First-principles data

r2SCAN meta-GGA predicts that Al (aluminium) (Fm$\bar{3}$m, no. 225) (under uniaxial tension along [210], all other stress components relaxed) has a distance between the Al-Al neighbours that the load stretches most (at 12.5% tensile strain) of 3.160 Å, a distance between the Al-Al neighbours that the load stretches most (at 15% tensile strain) of 3.241 Å and a distance between the Al-Al neighbours that the load stretches most (at 17.5% tensile strain) of 3.324 Å.